Calculated properties

r²SCAN+rVV10 run on lithium tantalum niobium oxide Li2TaNbO6 (R3, No. 146), ordering with R3 symmetry, 40% of pairs unlike (remark: doubtful: it includes the strain energy of another functional's geometry) finished: energy relative to the R3 order with 70% unlike pairs = 121.6 meV/atom
DFT (PBE) run on Li2NbBiO6 (R3), R3 order with 60% unlike pairs (remark: doubtful: it includes the strain energy of another functional's geometry) finished: energy relative to the R3 order with 70% unlike pairs = 30.10 meV/atom